{"formula": "HHgOF", "sg": "Pmn21", "xc": "SCAN", "mean electron mass [electron masses]": 0.33}
{"formula": "barium divanadate", "sg": "C2/m", "xc": "HSE12s", "mean electron mass [electron masses]": 2.03}
{"formula": "Ba5Bi2O2", "sg": "C2/m", "xc": "N12", "mean electron mass [electron masses]": 0.14}
{"formula": "Mg3S2Se", "sg": "Cm", "xc": "DFT (PBEsol)", "mean electron mass [electron masses]": 0.23}
{"formula": "ordered Si0.75Ge0.25C", "sg": "Amm2", "xc": "hybrid DFT (HSE06)", "mean electron mass [electron masses]": 0.35}
{"formula": "BaSrMg4Ti4O14", "sg": "Cm", "xc": "DFT (PBEsol)", "remark": "doubtful", "mean electron mass [electron masses]": 1.16}
{"formula": "ZnAl2SeTe3", "sg": "P1", "xc": "PBEsol+D3(BJ)", "mean electron mass [electron masses]": 0.20}
{"formula": "RbKNaCuF6", "sg": "F-43m", "xc": "DFT (r2SCAN)", "mean electron mass [electron masses]": 2.25}
{"formula": "ZrSnS4", "sg": "Imma", "xc": "DFT (r2SCAN)", "mean electron mass [electron masses]": 0.27}
{"formula": "SrPbSe2", "sg": "P4/mmm", "xc": "vdW-DF3-opt2", "mean electron mass [electron masses]": 0.15}
{"formula": "Ge2Mg2Se2STe", "sg": "Cm", "xc": "DFT (r2SCAN)", "mean electron mass [electron masses]": 0.38}
{"formula": "ordered Rb0.4Na0.6Br", "sg": "C2/m", "xc": "DFT (r2SCAN)", "mean electron mass [electron masses]": 0.37}
{"formula": "Pb3Se2Br2", "sg": "P-1", "xc": "DFT (PBEsol)", "mean electron mass [electron masses]": 0.25}
{"formula": "SrAu2SnS4", "sg": "I222", "xc": "DFT (r2SCAN)", "mean electron mass [electron masses]": 0.42}
{"formula": "Sr2CaP4", "sg": "Fdd2", "xc": "SCAN", "mean electron mass [electron masses]": 0.45}
{"formula": "Cs2RuF2I2Br2", "sg": "Fmmm", "xc": "DFT (r2SCAN)", "remark": "doubtful", "mean electron mass [electron masses]": 5.87}